Al₁₆InNi₃₁Hf₁₆ in P4̄m2; a learned potential, on a structure that the potential relaxed and DFT didn't; volume by a learned potential, on a structure that it relaxed and DFT didn't: 14.05 Å³ per atom; formation energy by a learned potential, on a structure that it relaxed and DFT didn't: -0.605 eV per atom; energy above rivals by a learned potential, on a structure that it relaxed and DFT didn't: 39 meV per atom
Ir4BeB3 in I4/mcm, (100) surface; DFT-PBEsol; surface energy: 1.76 J/m2